Computed values

Task: estimate the PET-OMat-S (machine-learned potential) result for monoclinic As2Mn3P2W in Pm.
Answer: E_form -0.35 eV/atom

Task: estimate the GGA-PBEsol result for Ta2B in I4/mcm.
Answer: E_form -0.56 eV/atom

Q: What does r²SCAN give for orthorhombic ordered Hf0.5Ti0.5NbSi2 in Pmmm?
A: The E_form is -0.39 eV/atom.

Q: What does GGA-PBE give for monoclinic Mn5S8 in C2/m?
A: The E_form is -0.68 eV/atom.

Q: What does r2SCAN+rVV10 give for trigonal S2Se6TaW3 in P3m1 (remark: doubtful: it includes the strain energy of another functional's geometry)?
A: The E_form is -0.74 eV/atom.

Task: estimate the GGA-PBE result for monoclinic AgAlB4C4 in P2/m.
Answer: E_form 0.05 eV/atom

Q: What does r2SCAN+rVV10 give for rhombohedral C4GePb5 in R3m?
A: The E_form is 1.24 eV/atom.

Task: estimate the PET-MAD-S 1.6 (machine-learned potential) result for monoclinic ordered Zr0.5Ti0.5V2Si6 in P2.
Answer: E_form -0.44 eV/atom

Q: What does GGA-PBEsol give for monoclinic Cd3Mg3S4Se2 in Cm?
A: The E_form is -0.94 eV/atom.

Q: What does r²SCAN give for rhombohedral C2CrTi in R-3m (remark: doubtful: it includes the strain energy of another functional's geometry)?
A: The E_form is -0.41 eV/atom.

Task: estimate the GGA-PBEsol result for orthorhombic BiGe2O6Ta in Amm2.
Answer: E_form -1.68 eV/atom

Q: What does GGA-PBE give for HfZr2TiO8 in P-4m2?
A: The E_form is -3.29 eV/atom.